Calculated properties

monoclinic HfO2 (P21/c), Li on Hf's site, charge -3, no free-carrier scattering, 1e20 defects/cm³, averaged over directions by PBEsol (partly with r²SCAN force constants) + T-matrix and Boltzmann transport (remark: the same calculation in r2SCAN missed its lab check on dopants that give free carriers; the defect's scattering is probably a little low; the host's anharmonic force constants fit less well than usual; rough, as an atom is too loosely held to be harmonic) → phonon thermal conductivity at 200 K 12.8 W/m·K, phonon thermal conductivity at 400 K 7.37 W/m·K, phonon thermal conductivity at 600 K 5.36 W/m·K
cubic B1 N1 (F-43m, #216), interstitial Ni, charge state +2, 2 unpaired electrons, free-carrier scattering neglected, defect concentration 1 × 10²⁰ cm⁻³ by r²SCAN + T-matrix and Boltzmann transport (remark: this method missed its lab check on dopants that give free carriers; the defect's scattering is probably a little low; leaves out scattering by the defect's spin or reorientation; rough, as a distortion around the defect is nearly unstable) → phonon thermal conductivity at 200 K 368 W/m·K, phonon thermal conductivity at 400 K 218 W/m·K, phonon thermal conductivity at 600 K 195 W/m·K
cubic Mg1 O1 (Fm-3m, #225), interstitial N, charge -1, defect conc. 1E20 cm-3, w/o free-carrier scattering by PBEsol (partly with r²SCAN force constants) + T-matrix and Boltzmann transport (remark: the same calculation in r2SCAN missed its lab check on dopants that give free carriers; the defect's scattering is probably a little low; rough, as an atom is too loosely held to be harmonic) → phonon thermal conductivity at 200 K 40.5 W/m·K, phonon thermal conductivity at 400 K 26.4 W/m·K, phonon thermal conductivity at 600 K 18.4 W/m·K
rutile GeO2 (P42/mnm), vacancy on O's site, charge +2, no free-carrier scattering, 1e20 defects/cm³, averaged over directions by r²SCAN + T-matrix and Boltzmann transport (remark: this method missed its lab check on dopants that give free carriers; the defect's scattering is probably a little low; a lower structure may have been missed; this charge state may not be the stable one) → phonon thermal conductivity at 200 K 66.1 W/m·K, phonon thermal conductivity at 400 K 31.1 W/m·K, phonon thermal conductivity at 600 K 20.6 W/m·K
zinc-blende AlAs (F-43m), Ge on Al's site, charge +1, no free-carrier scattering, 1e20 defects/cm³ by PBEsol (partly with r²SCAN force constants) + T-matrix and Boltzmann transport (remark: the same calculation in r2SCAN missed its lab check on dopants that give free carriers; the defect's scattering is probably a little low) → phonon thermal conductivity at 200 K 71.9 W/m·K, phonon thermal conductivity at 400 K 36.6 W/m·K, phonon thermal conductivity at 600 K 23.7 W/m·K
zinc blende AlP, Sb at the Al position, 1 × 10²⁰ neutral defects per cubic centimeter by HSE06 (partly with r²SCAN force constants) + T-matrix and Boltzmann transport (remark: the same calculation in r2SCAN missed its lab check; from a small supercell, whose images affect the defect strongly; rough, as an atom is too loosely held to be harmonic; the force constants are rough) → phonon thermal conductivity at 200 K 33.3 W/m·K, phonon thermal conductivity at 400 K 23.9 W/m·K, phonon thermal conductivity at 600 K 18.6 W/m·K
diamond-cubic Ge (Fd-3m), interstitial B, charge +1, no free-carrier scattering, 1e20 defects/cm³ by r²SCAN + T-matrix and Boltzmann transport (remark: this method missed its lab check on dopants that give free carriers) → phonon thermal conductivity at 200 K 61.9 W/m·K, phonon thermal conductivity at 400 K 31.7 W/m·K, phonon thermal conductivity at 600 K 21.7 W/m·K
diamond cubic Si (Fd-3m, #227), O at a substitutional site, charge state -1, 1 unpaired electron, off-center O, resembling a vacancy-interstitial pair, phonon-carrier scattering neglected, defect concentration 1×10²⁰ cm⁻³ by HSE06 (partly with r²SCAN force constants) + T-matrix and Boltzmann transport (remark: the same calculation in r2SCAN missed its lab check on dopants that give free carriers; leaves out scattering by the defect's spin or reorientation; from a small supercell, whose images affect the defect strongly) → phonon thermal conductivity at 200 K 94.1 W/m·K, phonon thermal conductivity at 400 K 53.2 W/m·K, phonon thermal conductivity at 600 K 38.8 W/m·K
4H-SiC, Zn at the C position, polytype 4H, C h-site, defect charge +1, spin 2S = 3, no carrier-phonon scattering, N_def = 1×10²⁰ cm⁻³, orientational average by PBEsol (partly with r²SCAN force constants) + T-matrix and Boltzmann transport (remark: the same calculation in r2SCAN missed its lab check on dopants that give free carriers; the defect's scattering is probably a little low; leaves out scattering by the defect's spin or reorientation; from a small supercell, whose images affect the defect strongly) → phonon thermal conductivity at 200 K 244 W/m·K, phonon thermal conductivity at 400 K 119 W/m·K, phonon thermal conductivity at 600 K 83.3 W/m·K
cubic diamond (C), interstitial Li, charge -1, defect conc. 1E20 cm-3, w/o free-carrier scattering by HSE06 (partly with r²SCAN force constants) + T-matrix and Boltzmann transport (remark: the same calculation in r2SCAN missed its lab check on dopants that give free carriers; from a small supercell, whose images affect the defect strongly) → phonon thermal conductivity at 200 K 2140 W/m·K, phonon thermal conductivity at 400 K 704 W/m·K, phonon thermal conductivity at 600 K 527 W/m·K
ZB GaAs, Mg at the Ga position, charge -1, defect conc. 1E20 cm-3, w/o free-carrier scattering by PBEsol (partly with r²SCAN force constants) + T-matrix and Boltzmann transport (remark: the same calculation in r2SCAN missed its lab check on dopants that give free carriers; the defect's scattering is probably a little low) → phonon thermal conductivity at 200 K 37.7 W/m·K, phonon thermal conductivity at 400 K 19.8 W/m·K, phonon thermal conductivity at 600 K 13.2 W/m·K
wurtzite ZnO, interstitial H, +1 charge state, 1 × 10²⁰ defects per cm³, excluding scattering by free carriers, isotropic average by HSE06 (partly with r²SCAN force constants) + T-matrix and Boltzmann transport (remark: the same calculation in r2SCAN missed its lab check on dopants that give free carriers; the defect's scattering is probably a little low; rough, as an atom is too loosely held to be harmonic) → phonon thermal conductivity at 200 K 45.8 W/m·K, phonon thermal conductivity at 400 K 23.9 W/m·K, phonon thermal conductivity at 600 K 16.1 W/m·K
β-Si3N4, H at the N position, N 2c site on the threefold axis, +2 charge state, free-carrier scattering neglected, defect concentration 1 × 10²⁰ cm⁻³, directionally averaged by PBEsol (partly with r²SCAN force constants) + T-matrix and Boltzmann transport (remark: the same calculation in r2SCAN missed its lab check on dopants that give free carriers; the defect's scattering is probably a little low; this method makes the pure crystal's conductivity far too high; rough, as a distortion around the defect is nearly unstable) → phonon thermal conductivity at 200 K 112 W/m·K, phonon thermal conductivity at 400 K 62.6 W/m·K, phonon thermal conductivity at 600 K 44.3 W/m·K
zinc blende Ge0.5Si0.5 (F-43m, #216), Ru at the Si position, ordered structure, neutral charge state, defect concentration 1×10²⁰ cm⁻³ by r²SCAN + T-matrix and Boltzmann transport (remark: this method missed its lab check; the real, disordered material conducts heat much less well) → phonon thermal conductivity at 200 K 77.2 W/m·K, phonon thermal conductivity at 400 K 44.5 W/m·K, phonon thermal conductivity at 600 K 33.1 W/m·K
w-AlN, interstitial W, defect charge q = 0, n_def = 1 × 10^20 cm^-3, orientation-averaged by r²SCAN + T-matrix and Boltzmann transport (remark: this method missed its lab check) → phonon thermal conductivity at 200 K 103 W/m·K, phonon thermal conductivity at 400 K 69.0 W/m·K, phonon thermal conductivity at 600 K 54.4 W/m·K
rutile SnO2 (P42/mnm, #136), oxygen monovacancy (V_O), defect charge q = 0, n_def = 1 × 10^20 cm^-3, orientation-averaged by HSE06 (partly with r²SCAN force constants) + T-matrix and Boltzmann transport (remark: the same calculation in r2SCAN missed its lab check; a lower structure may have been missed; this charge state may not be the stable one) → phonon thermal conductivity at 200 K 39.8 W/m·K, phonon thermal conductivity at 400 K 22.4 W/m·K, phonon thermal conductivity at 600 K 15.7 W/m·K
ZnInGaO4 (R3m), vacancy on In's site, ordered model, charge -3, no free-carrier scattering, 1e20 defects/cm³, averaged over directions by HSE06 (partly with r²SCAN force constants) + T-matrix and Boltzmann transport (remark: the same calculation in r2SCAN missed its lab check on dopants that give free carriers; the defect's scattering is probably a little low; the real, disordered material conducts heat much less well; a lower structure may have been missed; this charge state may not be the stable one) → phonon thermal conductivity at 200 K 25.5 W/m·K, phonon thermal conductivity at 400 K 13.2 W/m·K, phonon thermal conductivity at 600 K 9.02 W/m·K
zinc-blende InP (F-43m), Ga on In's site, neutral, 1e20 defects/cm³ by r²SCAN + T-matrix and Boltzmann transport (remark: this method missed its lab check) → phonon thermal conductivity at 200 K 57.4 W/m·K, phonon thermal conductivity at 400 K 29.6 W/m·K, phonon thermal conductivity at 600 K 18.8 W/m·K
bixbyite In2O3, Sb at the In position, In site with S6 symmetry, charge state +2, free-carrier scattering neglected, defect concentration 1 × 10²⁰ cm⁻³ by HSE06 (partly with r²SCAN force constants) + T-matrix and Boltzmann transport (remark: the same calculation in r2SCAN missed its lab check on dopants that give free carriers; the defect's scattering is probably a little low) → phonon thermal conductivity at 200 K 20.4 W/m·K, phonon thermal conductivity at 400 K 8.94 W/m·K, phonon thermal conductivity at 600 K 6.05 W/m·K
cubic BAs (F-43m), interstitial Al, charge +1, no free-carrier scattering, 1e20 defects/cm³ by r²SCAN + T-matrix and Boltzmann transport (remark: this method missed its lab check on dopants that give free carriers; rough, as its electronic state depends on the k-points) → phonon thermal conductivity at 200 K 184 W/m·K, phonon thermal conductivity at 400 K 101 W/m·K, phonon thermal conductivity at 600 K 77.7 W/m·K
β-Ga2O3 (C2/m, #12), oxygen monovacancy (V_O), O site (CN = 3, two octahedral Ga neighbors), charge state 0, defect density 1e20 cm^-3, mean over crystal directions by r²SCAN + T-matrix and Boltzmann transport (remark: this method missed its lab check; a lower structure may have been missed; this charge state may not be the stable one) → phonon thermal conductivity at 200 K 22.8 W/m·K, phonon thermal conductivity at 400 K 11.3 W/m·K, phonon thermal conductivity at 600 K 7.62 W/m·K
ZB InAs, Zr at the In position, charge +1, defect conc. 1E20 cm-3, w/o free-carrier scattering by r²SCAN + T-matrix and Boltzmann transport (remark: this method missed its lab check on dopants that give free carriers; the defect's scattering is probably a little low; the host's gap nearly or wholly closes in this functional) → phonon thermal conductivity at 200 K 21.9 W/m·K, phonon thermal conductivity at 400 K 12.0 W/m·K, phonon thermal conductivity at 600 K 7.99 W/m·K
wurtzite BeO, interstitial F, -1 charge state, 1 × 10²⁰ defects per cm³, excluding scattering by free carriers, isotropic average by r²SCAN + T-matrix and Boltzmann transport (remark: this method missed its lab check on dopants that give free carriers; the defect's scattering is probably a little low) → phonon thermal conductivity at 200 K 203 W/m·K, phonon thermal conductivity at 400 K 114 W/m·K, phonon thermal conductivity at 600 K 83.8 W/m·K
zinc-blende GaP (F-43m), Cl on P's site, charge +2, no free-carrier scattering, 1e20 defects/cm³ by HSE06 (partly with r²SCAN force constants) + T-matrix and Boltzmann transport (remark: the same calculation in r2SCAN missed its lab check on dopants that give free carriers; the defect's scattering is probably a little low) → phonon thermal conductivity at 200 K 52.3 W/m·K, phonon thermal conductivity at 400 K 29.3 W/m·K, phonon thermal conductivity at 600 K 21.1 W/m·K
zinc blende BP, Al at the B position, 1 × 10²⁰ neutral defects per cubic centimeter by PBEsol (partly with r²SCAN force constants) + T-matrix and Boltzmann transport (remark: the same calculation in r2SCAN missed its lab check) → phonon thermal conductivity at 200 K 378 W/m·K, phonon thermal conductivity at 400 K 163 W/m·K, phonon thermal conductivity at 600 K 112 W/m·K
α-Al2O3 (R-3c), Sb on Al's site, charge -2, Sb relaxed off the site, no free-carrier scattering, 1e20 defects/cm³, averaged over directions by HSE06 (partly with r²SCAN force constants) + T-matrix and Boltzmann transport (remark: the same calculation in r2SCAN missed its lab check on dopants that give free carriers; the defect's scattering is probably a little low; may not be converged in the phonon mesh; the change in the bonds probably reaches beyond the atoms calculated) → phonon thermal conductivity at 200 K 33.8 W/m·K, phonon thermal conductivity at 400 K 17.6 W/m·K, phonon thermal conductivity at 600 K 12.7 W/m·K
monoclinic ZrO2 (P21/c, #14), mean over all directions by HSE06 (partly with r²SCAN force constants) + Boltzmann transport (3- and 4-phonon and isotope scattering) (remark: not checked against measurements; the host's anharmonic force constants fit less well than usual) → phonon thermal conductivity at 200 K 18.4 W/m·K, phonon thermal conductivity at 300 K 11.1 W/m·K, phonon thermal conductivity at 400 K 8.18 W/m·K, phonon thermal conductivity at 600 K 5.59 W/m·K [measured: thermal conductivity = 7.1 W/(m K) (monoclinic, ceramic, 298 K)]